1. Pd₈SiSb₂ (space group C2/m, monoclinic): DFT (r2SCAN) Pd 4d orbital occupancy per atom 9.4, occupied Pd 4d band center relative to the Fermi level -3.14 eV, Si 3p orbital occupancy per atom 2.7, occupied Si 3p band center relative to the Fermi level -4.37 eV, Sb 5s orbital occupancy per atom 1.5, occupied Sb 5s band center relative to the Fermi level -10.42 eV
2. Sr₂Rh₃IrGa₄ (space group P4̄m2, tetragonal): DFT (r2SCAN) imaginary part of the interband dielectric function at 3 eV 9.0, imaginary part of the interband dielectric function at 5 eV 3.9
3. Rb2NbBr4Cl2 (space group I4/mmm): hybrid DFT (HSE06) largest absolute integrated magnetization in any Nb atomic sphere 0.62 Bohr magnetons
4. BiNiIO₆ (space group P3̄1c, trigonal): DFT (r2SCAN) Ni spin moment magnitude (with SOC) 1.63 Bohr magnetons
5. CaLa₂RuC₄ (space group C2/m, monoclinic): DFT (r2SCAN) mean Bader effective charge QB of Ca 1.33 e, mean Bader effective charge QB of La 1.60 e, mean Bader effective charge QB of Ru -0.59 e, mean Bader effective charge QB of C -0.99 e
6. NaZrBr4 (space group P2/m): hybrid DFT (HSE06) calculated direct gap Eg^dir 1.57 eV
7. Ca₂Au₂In₃Al (space group Cm, monoclinic): DFT (r2SCAN) real permittivity ε′ at 633 nm -1.6, dielectric loss factor ε″ at 633 nm wavelength 22
8. molybdenum monoboride (space group I4₁/amd, tetragonal): DFT (r2SCAN) C11 583 GPa, C12 202 GPa, C13 196 GPa, C33 580 GPa, C44 226 GPa, C66 255 GPa
9. Ba2Au (space group Fm-3m): DFT (r2SCAN) Ba 5p orbital occupancy per atom 6.0, occupied Ba 5p band center relative to the Fermi level -14.72 eV, Au 5d orbital occupancy per atom 9.8, occupied Au 5d band center relative to the Fermi level -4.84 eV
10. Ta₃CoN (space group P1̄, triclinic): DFT (r2SCAN) Fermi-level DOS projected onto Ta 5d orbitals (per eV per Ta atom) 0.68, Fermi-level DOS projected onto Co 3d orbitals (per eV per Co atom) 0.93, Fermi-level DOS projected onto N 2p orbitals (per eV per N atom) 0.076
11. U2Pu3NbN6 (space group C2/m): DFT (r2SCAN) U local moment -0.88 Bohr magnetons, Nb local moment -0.38 Bohr magnetons
12. Y₅In (space group P4/mmm, tetragonal): DFT (r2SCAN) 450 nm reflectance 50 %, 550 nm reflectance 46 %, 633 nm reflectance 49 %, 650 nm reflectance 50 %
13. GdIrIn (space group P-62m): DFT (r2SCAN) closest Ir–In contact distance 2.76 angstrom, closest Gd–Ir contact distance 3.02 angstrom
14. ZnMoO₄·H₂O (space group C2/c, monoclinic): DFT (r2SCAN) closest O–H contact distance 0.98 angstrom, closest Mo–O contact distance 1.76 angstrom, closest Zn–O contact distance 2.00 angstrom
15. ferric titanate (space group C2/c, monoclinic): r2SCAN+U bulk modulus B0 205 GPa
16. NiCr₂S₄ (space group C2/m, monoclinic): DFT (r2SCAN) m*h,b 0.62 m₀, hole mass 11° off the a-axis 2.3 m₀, effective mass of holes at 11° to the ab-plane normal 3.8 m₀